Computed values

Formula, Space group, System, Functional, Remark, Result
PtPdSi, "Amm2, no. 38", +3% uniaxial strain parallel to [100], TPSS, -, density of states within about 0.2 eV of the Fermi level 0.224 states/eV per atom
SrCoNi3O8, "R-3m, no. 166", -, r²SCAN, -, volume 12.3 Å³ per atom
NbRuCu, "I4mm, no. 107", -, r²SCAN, -, volume 14.6 Å³ per atom
LiYbS2, "R-3m, no. 166", -, HSEsol, 4f levels left out, calculated smallest direct gap 4.043 eV; hole mass (harmonic mean over directions) 0.760 m_e